Simulation summary

With HSE, we obtain for the F-Mg pair (F_O–Mg_Hf) in HfZrO4 (space group No. 7) (polar orthorhombic phase, Hf and Zr in alternate (001) planes, charge 0, spin 1/2, on the O site with 1 Hf and 2 Zr at a mean 2.11 Å, about C1 symmetry, nucleus: O with 2 Hf at 2.02 to 2.21 Å and 1 Zr at 2.17 Å, 2.6 Å from the atom with the most spin) (remark: this charge is never the stable one) an isotropic ¹⁷O hyperfine coupling a of -13.8 MHz, an axial ¹⁷O hyperfine coupling b (A∥ = a + 2b) of -12.2 MHz, a quadrupole coupling eQVzz/h of ¹⁷O of 1.79 MHz, a field-gradient asymmetry η of 0.69, a net spin on the atom (in its Voronoi cell) of 0.069 electrons and a net s spin on the atom (in its PAW sphere) of 0.002 electrons.
Calculations on the Mg-Si pair (Mg_Hf–Si_Hf) in o-HfO2 (space group No. 29) (charge -1, spin 1/2, about C1 symmetry, nucleus: O with 1 Si at 1.89 Å and 2 Hf at 2.09 to 2.21 Å, 2.19 Å from the atom with the most spin) with HSE (remark: this charge is never the stable one; the electron may be partly the host's own) yield an isotropic ¹⁷O hyperfine coupling a of -56.0 MHz, an axial ¹⁷O hyperfine coupling b (A∥ = a + 2b) of -41.2 MHz, a quadrupole coupling eQVzz/h of ¹⁷O of -3.13 MHz, a field-gradient asymmetry η of 0.51, a net spin on the atom (in its Voronoi cell) of 0.241 electrons and a net s spin on the atom (in its PAW sphere) of 0.008 electrons.
With r2SCAN on HSE06 geometries, we obtain for the C-Mg pair (C_Al–Mg_Al) in sapphire (Al2O3) (charge +3, spin 3/2, about C1 symmetry, nucleus: O with 3 Al at 1.87 to 2.01 Å, 2.75 Å from the atom with the most spin) (remark: the ground state is unsure; in a test radical the isotropic part was over 25% off the all-electron value) an isotropic ¹⁷O hyperfine coupling a of -29.5 MHz and an axial ¹⁷O hyperfine coupling b (A∥ = a + 2b) of -33.3 MHz.
With DD-PBE0 on HSE06 geometries, we obtain for Cl on O's site next to Nb on Zr's site in monoclinic ZrO2 (space group P21/c) (charge -1, spin 1/2, on the O site with 3 Zr at a mean 2.09 Å, about C1 symmetry, nucleus: O with 3 Zr at 2.09 to 2.26 Å and 1 Nb at 2.18 Å, 2.18 Å from the atom with the most spin) an isotropic ¹⁷O hyperfine coupling a of -1.17 MHz, an axial ¹⁷O hyperfine coupling b (A∥ = a + 2b) of -3.72 MHz, a quadrupole coupling eQVzz/h of ¹⁷O of -1.65 MHz and a net spin on the atom (in its Voronoi cell) of 0.031 electrons.